Computed values

[MS-B86bl] monoclinic Ti₂Nb₃Ta₂C₇ [Cm, monoclinic], point defect V_C (q = 0) (site 3 of 7), 42-atom host supercell: electronic density of states near the Fermi level (within about 0.4 eV) = 0.319 states/eV per atom
[HSE] orthorhombic MgY₃Ir₂RhZn₂ [Amm2, orthorhombic], point defect Rh_Y (q = 0) (site 1 of 2), 36-atom host supercell: electronic density of states near the Fermi level (within about 0.4 eV) = 0.356 states/eV per atom
[GGA-PBEsol] triclinic In₆Ga₂Te₆SeS [P1, triclinic]: electronic density of states near the Fermi level (within about 0.4 eV) = 0.402 states/eV per atom, In₃GaTe₃Se–In₃GaTe₃S mixing energy (Cm endmembers as reference) = 0.315 meV atom⁻¹
[r2SCAN+D3(BJ)] monoclinic PtNb₂Se₆ [C2/m, monoclinic]: electronic density of states near the Fermi level (within about 0.4 eV) = 0.181 states/eV per atom
[HSE] trigonal Zr₂O [P3̄m1, trigonal], point defect N_O, 1-in-9 replacement: electronic density of states near the Fermi level (within about 0.4 eV) = 0.243 states/eV per atom
[LAK] orthorhombic Zr₃Hf₂TiGe₂P [Amm2, orthorhombic]: electronic density of states near the Fermi level (within about 0.4 eV) = 0.354 states/eV per atom
[TM] AgSeO₃, point defect V_Se (q = 0) in a sheet, 20-atom host supercell: electronic density of states near the Fermi level (within about 0.4 eV) = 0.440 states/eV per atom
[HSE] triclinic Ta₃Nb₂TiC₆ [P1, triclinic], point defect V_C (q = 0) (site 1 of 6), 24-atom host supercell: electronic density of states near the Fermi level (within about 0.4 eV) = 0.262 states/eV per atom
[HISS] trigonal Zr₃TiSeTe₇ [P3m1, trigonal], point defect Ti_Te (q = 0) (site 2 of 7), 36-atom host supercell: electronic density of states near the Fermi level (within about 0.4 eV) = 0.331 states/eV per atom
[HSE] hexagonal BaHfAs₂ [P6₃/mmc, hexagonal], point defect V_Ba (q = 0), 32-atom host supercell: electronic density of states near the Fermi level (within about 0.4 eV) = 0.206 states/eV per atom
[r²SCAN] triclinic InCuGa₂O₄ [P1̄, triclinic], point defect N_O (site 2 of 4), 1-in-16 replacement: electronic density of states near the Fermi level (within about 0.4 eV) = 0.111 states/eV per atom
[GGA-PBEsol] tetragonal NiNbGe₂ [P4/nmm, tetragonal], point defect Nbᵢ (q = 0), 32-atom host supercell (remark: doubtful: the average over energy may be far from the value at the Fermi level itself, and can even change the other way): electronic density of states near the Fermi level (within about 0.4 eV) = 0.555 states/eV per atom
[HISS] tetragonal Ba₂CaMg₃ [P4/mmm, tetragonal]: electronic density of states near the Fermi level (within about 0.4 eV) = 0.791 states/eV per atom
[r2SCAN+SOC] orthorhombic La₄Pd₃Ag [Pmm2, orthorhombic]: electronic density of states near the Fermi level (within about 0.4 eV) = 0.811 states/eV per atom
[HISS] YRhBi2 [P4/nmm], neutral Rh vacancy, 32-atom cell: electronic density of states near the Fermi level (within about 0.4 eV) = 0.478 states/eV per atom
[HISS] monoclinic In₃NPSb [Cm, monoclinic], point defect V_Sb (q = 0) (site 1 of 2), 36-atom host supercell: electronic density of states near the Fermi level (within about 0.4 eV) = 0.068 states/eV per atom